| Formula | Space group | System | Theory | Remark | Surface energy γ [J m-2] |
|---|---|---|---|---|---|
| RbLi2SbBr6 | R-3 | (11-20) slab, 10.3 Å thick film | MACE-MPA-0 (machine-learned potential) | - | 0.11 |
| Sr2P | R-3m | (11-20) slab, 11.1 Å thick film | PET-MAD-S 1.6 (machine-learned potential) | - | 0.72 |
| ScAu2Zn | Fm-3m | (110) slab, 9.2 Å thick film | PET-MAD-S 1.6 (machine-learned potential) | - | 1.17 |
| BaPtZn | P-6m2 | (11-20) slab, 4.4 Å thick film | r²SCAN | - | 0.64 |
| Y2Se3 | Fddd | (001) slab, 12.1 Å thick film | LDA | doubtful: it includes the strain energy of another functional's geometry | 0.59 |
| orthorhombic perovskite ZnGeO3 | - | (100) slab, 10.1 Å thick film | vdW-DF-C09 | doubtful: it includes the strain energy of another functional's geometry | 1.61 |
| MnNi5 | P-62m | (10-10) surface, 11.1 Å film | MEAM (force field) | - | 1.87 |
| γ-MnO2 | C2/m | (001) slab, 19.6 Å thick film | MS0 | not the ground state; doubtful: it includes the strain energy of another functional's geometry | 0.94 |
| Ni2AuInSb | P3m1 | (11-20) slab, 8.5 Å thick film | GGA-PBEsol | - | 1.09 |
| SrIrZn2 | R-3m | (11-20) slab, 8.6 Å thick film | GGA-PBEsol | - | 1.12 |
| Ba2Rh | P4_2/mnm | (001) slab, 11.4 Å thick film | GGA-PBEsol | - | 0.52 |
| Pd2AuZn | Fm-3m | (110) slab, 4.4 Å thick film | GGA-PBEsol | - | 1.37 |
| WPd3Cu2 | P4/mmm | (110) slab, 7.8 Å thick film | HSE | doubtful: it includes the strain energy of another functional's geometry | 1.84 |
| CoPdSi4 | R-3m | (11-20) slab, 7.7 Å thick film | GAM | doubtful: it includes the strain energy of another functional's geometry | 1.40 |
| CaPt2GaSi | P4/nmm | (100) surface, 4.1 Å film | HSE | doubtful: it includes the strain energy of another functional's geometry | 1.06 |
| Pt3Cu | R-3m | (11-20) slab, 6.8 Å thick film | PET-OMat-S (machine-learned potential) | - | 1.93 |